First-principles data

At the HSE06@PBE level, GeSiO$_4$(0 1 0) (P2$_1$/c) (8.7 Å film) shows an IP of 9.80 eV. At the PBEsol level, the (110) surface of SnGe (F-43m) (10.8 Å film, hydrogen-capped) shows an IP of 4.39 eV. At the PBE level, In$_3$P$_2$As(11$\bar{2}$0) (P3m1) (4.3 Å film) shows an IP of 5.31 eV. According to PBE+D3(BJ), an isolated sheet of Bi$_2$Te$_3$ (bismuth telluride) (R$\bar{3}$m) (3 layers) has an IP of 4.92 eV. In the lab, Bi2Te3 (R-3m) shows an ionisation energy of 5.3 eV (photoemission threshold). According to PBEsol, BAl$_2$P$_2$As(1 0 0) (Imm2) (3.7 Å film) has an IP of 5.78 eV. At the WC level, CaHgF$_2$I$_2$(11$\bar{2}$0) (R$\bar{3}$m) (7.8 Å film) shows an IP of 6.04 eV. At the rev-vdW-DF2 level, an isolated sheet of SnGeSe$_2$ (P2$_1$/m) (1 layer) shows an IP of 4.95 eV. According to LDA, an isolated sheet of PtS$_2$ (platinum disulfide) (P$\bar{3}$m1) (2 layers) has an IP of 5.60 eV. At the revPBE+D3(BJ) level, Sr$_2$CN$_2$Cl$_2$(0 1 0) (C2/m) (6.3 Å film) shows an IP of 4.49 eV. At the r2SCAN level, K$_3$AuGe$_4$(1 0 0) (Pmmn) (6.6 Å film) shows an IP of 2.87 eV. According to PBE, MgHg$_4$Te$_5$(1 0 0) (I$\bar{4}$m2) (9.2 Å film) has an IP of 5.09 eV. According to PBE, a (0 0 1) slab of HfZrO$_4$ (HZO) (P2$_1$) (10.6 Å film) has an IP of 4.24 eV.